Computed values

- Ti$_{6}$MoCo$_{5}$ in Immm: r²SCAN DOS at the Fermi level 0.50 per eV per atom
- BiFeSc$_{2}$O$_{6}$ in R3: HSE theoretical E$_{g}$ 2.95 eV
- Tl2ScInBr6 in R-3: r²SCAN+rVV10 mean atomic volume 33.7 A^3/atom
- Ba$_{3}$Ga$_{4}$O$_{9}$ in P$\bar{1}$: r²SCAN shifted to the HSE06 gap long-wavelength index of refraction 1.76, optical dielectric constant 3.11, index of refraction n for 589 nm light 1.79, double refraction at long wavelengths 0.024, 589 nm birefringence 0.025, Abbe no. 41
- CaZr$_{2}$H$_{7}$ in I4mm: r²SCAN ε′(633 nm) 1.7, imaginary part of the dielectric function at 633 nm 9.2
- Sc$_{5}$MgAg$_{4}$ in P4/mmm: r²SCAN optical absorption per unit volume of a small spherical particle in water between 400 and 700 nm 28 μm²/μm³, optical absorption per unit volume of a small spherical particle in water between 700 and 1350 nm 9.5 μm²/μm³
- Co$_{4}$AgAl$_{5}$ in P4/mmm: r²SCAN distance between the nearest cobalt and aluminum atoms 2.43 Å, distance between the nearest silver and aluminum atoms 2.83 Å
- LaRu$_{2}$Sb$_{2}$ in I4/mmm: r²SCAN Sb 5s electron count per atom (filled states) 1.5, Sb 5s-band center vs. E$_{F}$ (occupied states) -10.55 eV, Sb 5p electron count per atom (filled states) 3.2, Sb 5p-band center vs. E$_{F}$ (occupied states) -4.22 eV
- HfNb$_{3}$Al$_{2}$C$_{2}$ in P3m1: r²SCAN resistivity–mean free path product along the worst axis 43.8 ×10⁻¹⁶ Ω m²
- Pt$_{3}$AuZn$_{8}$ in I4/mmm: r²SCAN resistivity–mean free path product along the worst axis 12.2 ×10⁻¹⁶ Ω m²
- BaV$_{2}$SbO$_{8}$ in P$\bar{3}$: r²SCAN+U Sb 5p electron count per atom (filled states) 1.0, Sb 5p-band center vs. E$_{F}$ (occupied states) -8.00 eV, O 2p electron count per atom (filled states) 4.9, O 2p-band center vs. E$_{F}$ (occupied states) -5.36 eV
- Na$_{3}$LaBi$_{2}$S$_{6}$ in C2/m: r²SCAN shifted to the HSE06 gap threshold energy for direct absorption of 1 per micrometer 3.29 eV, theoretical excess of the optical onset over the energy gap 0.33 eV, threshold energy for direct absorption of 10 per micrometer 3.44 eV, direct absorption coefficient at 589 nm 0.00 per μm, theoretical maximum power conversion efficiency of a 0.5 μm thick solar cell from direct absorption 2.3 %
- Ca2NiCu in Amm2: r²SCAN free-carrier plasma frequency 3.86 eV, v$_{F}$,rms 5.64 ×10⁵ m/s, ρ$_{0λ}$ product 19.6 ×10⁻¹⁶ Ω m², lowest plasma frequency ω$_{p}$ 2.80 eV, largest principal value of ω$_{p}$ 4.94 eV, ρλ along the most favorable axis 12.2 ×10⁻¹⁶ Ω m²
- LaSc$_{2}$Pd$_{9}$ in P4/mmm: r²SCAN average imaginary part of the interband relative permittivity (800–2500 nm) 9.1
- Cr2RhTe6 in P-31m: r²SCAN+rVV10 mean atomic volume 25.5 A^3/atom
- VPd$_{6}$Tl in P4/mmm: r²SCAN average QTAIM atomic volume of V 10.1 Å^3, average QTAIM atomic volume of Pd 16.1 Å^3, average QTAIM atomic volume of Tl 17.3 Å^3